Calculated properties

Q: What does r2SCAN give for Ga6S7 (No. 164)?
A: The average volume per atom is 22.0 Å³ per atom.